Task: estimate the r2SCAN+rVV10 result for Sn$_{3}$Ge$_{2}$Pb$_{7}$ (Cm).
Answer: DOS near E$_{F}$ (about ±0.4 eV) 0.217 states/eV per atom

Task: estimate the rVV10 result for ZrSn$_{2}$S$_{2}$Se$_{4}$ (P3m1) (remark: without LO-TO splitting).
Answer: highest optical phonon frequency at Γ 295 1/cm

Task: estimate the PBEsol result for Ba2ScRuO6 (Fm-3m) (remark: not the ground state).
Answer: formation energy -2.6 eV/atom

Q: What does PBEsol on HSE06 bands + spin-orbit coupling give for Mg$_{2}$ZnO$_{3}$ (I4/mmm) (uniaxial [001] strain of +1.6%)?
A: The directionally averaged electron mobility at 300 K is 260.0 cm²/(V s), the electron mobility parallel to the applied stress at 300 K is 240.8 cm²/(V s) and the mean transverse electron mobility (⊥ to the loading axis, 300 K) is 269.6 cm²/(V s).

Task: estimate the HSE06 result for Ba2CN2O (R-3m).
Answer: calculated bandgap energy 4.2 eV

Task: estimate the PBEsol result for CsCdCuSe2 (Cmme).
Answer: static dielectric constant 11

Task: estimate the LDA result for Al$_{3}$NAs$_{2}$ (P3m1).
Answer: frequency of the lowest Γ-point optical mode (negative values denote imaginary frequencies) 62.56 1/cm

Task: estimate the LDA result for Ge2SeS (Pmc21) (remark: doubtful: it relaxed to a cell whose proportions differ from the given one's by over 8%).
Answer: cell volume per atom 20 Å³/atom

Q: What does HSE06 give for ordered CaMgSe0.25S0.25Te1.5 (Pm)?
A: The calculated bandgap energy is 2.7 eV.

Q: What does r2SCAN+D4 give for AgKH$_{2}$ (R3m)?
A: The conduction-band effective mass is 0.41 m₀.

Task: estimate the PBEsol result for Ca4Sn2SeO7 (Pm).
Answer: frequency of the lowest Γ-point optical mode (negative values denote imaginary frequencies) 75.83 1/cm

Task: estimate the SOGGA11 result for MnPt$_{2}$Ni$_{9}$ (P-3m1).
Answer: cell volume per atom 13 Å³/atom